DFT results

We ran r2SCAN meta-GGA on TiZr2HfO8 in P2 (+2.25% shear strain between [010] and [001]) and found that its strain energy is 1.017 meV per atom and its shear component of the stress tensor is 1.071 GPa. When ordered Si0.5Ge0.5 in Pmma (+3% biaxial strain in the (010) plane, other dimensions held) is calculated with GFN1-xTB (tight binding), the strain energy is 21.00 meV per atom and the mean in-plane stress (negative in compression) is 4.423 GPa.